Calculated properties

With r2SCAN, we obtain for molybdenum at the coincidence-lattice interface of rhodium (111) with the aluminum-terminated (0001) face of α-phase Al2O3 (solute occupying the most compressed Rh site, one per 0.75 nm², surface cells matched 3:1, rotated by 30°, Al2O3 strained -2.2% and -2.2%) (remark: not checked against measurements; an idealized interface, with no sites tried inside the Al2O3; the cell's two interfaces act on each other across the thin layer; the host has moments that may be an artifact) a segregation energy from a substitutional site in bulk Rh (negative if bound) of 0.34 eV.
With r2SCAN, we obtain for Ag impurity at the Σ5 (310)[001] symmetric tilt grain boundary in face-centered cubic Rh (on the most open Rh site of the GB, 1 solute/0.91 nm²) (remark: this method missed its lab check) a segregation energy from a substitutional site in bulk Rh (negative if bound) of -0.75 eV.
With r2SCAN, we obtain for Cl at the coincidence interface of Rh(111) with Ta-terminated WC-type TaN(0001) (substituting on the most compressed Rh site, one solute atom per 1.00 nm², matched at 16:13 surface cells, rotated by 13.9°, TaN strained by 1.5% and 1.5%) (remark: not checked against measurements; an idealized interface, with no sites tried inside the TaN) a segregation energy from a substitutional site in bulk Rh (negative if bound) of -0.58 eV.
Calculations on Ru at the coincidence interface of Rh(111) with Ti-terminated TiN(111) (one solute atom per 1.00 nm², matched at 16:13 surface cells, rotated by 13.9°, TiN strained by -0.4% and -0.4%) with RPBE (remark: not checked against measurements; an idealized interface, with no sites tried inside the TiN) yield a segregation energy from a substitutional site in bulk Rh (negative if bound) (most stable site) of 0.08 eV.
Calculations on fluorine at the coincidence-lattice interface of rhodium (111) with the oxygen-terminated (0001) face of α-quartz SiO2 (solute replacing the most open Rh atom, one per 0.81 nm², 13:4 surface-cell coincidence, 13.9° rotation, strain on SiO2 -1.5% and -1.5%) with r2SCAN (remark: not checked against measurements; an idealized interface, with no sites tried inside the SiO2; a lower, rearranged form isn't counted; the solute relaxes over 1 Å off that site) yield a segregation energy from a substitutional site in bulk Rh (negative if bound) of -2.71 eV.
With r2SCAN, we obtain for Mo at the Rh(111)/β-Si3N4(0001) coincidence interface (solute occupying the most compressed Rh site, one per 1.56 nm², surface cells matched 25:3, rotated by 30°, Si3N4 strained 2% and 2%) (remark: not checked against measurements; an idealized interface, with no sites tried inside the Si3N4) a segregation energy from a substitutional site in bulk Rh (negative if bound) of -0.05 eV.
Calculations on Cl at the Rh(111)‖3C-SiC(111) coincidence interface, SiC being Si-terminated (1 solute per 0.75 nm², 4:3 surface unit cell match, twist angle 30°, SiC strain 0.7% and 0.7%) with r2SCAN (remark: not checked against measurements; an idealized interface, with no sites tried inside the SiC) yield a segregation energy from a substitutional site in bulk Rh (negative if bound) (most stable site) of -1.13 eV.